Calculated properties

Task: estimate the DFT (PBEsol) result for RhCu4 in #87.
Answer: volume 12 Å³/atom

Task: estimate the DFT (PBEsol) result for VCr2 in #227.
Answer: formation energy 0.0 eV/atom

Task: estimate the r²SCAN+D3(BJ) result for TaSeS in #166 (superlattice with 4/4 periodicity).
Answer: density of states within about 0.4 eV of the Fermi level 0.473 states/eV per atom

Q: What does DFT (PBEsol) give for Al2SeS in #67 (superlattice with 2/2 periodicity) (remark: doubtful: the gap is so narrow that the bands may be inverted)?
A: The hole mass (harmonic mean over directions) is 0.226 m_e.

Task: estimate the DFT (r2SCAN) result for W3Ge in #223.
Answer: calculated band gap 0.0 eV

Q: What does DFT (r2SCAN) give for beta1-Ni3Si?
A: The density of states within about 0.4 eV of the Fermi level is 0.602 states/eV per atom.

Q: What does DFT (PBEsol) give for CaBi2O4 in #12?
A: The volume is 17 Å³/atom.

Q: What does PET-MAD-S 1.6 (machine-learned potential) give for In4SeS in #38?
A: The volume is 26 Å³/atom.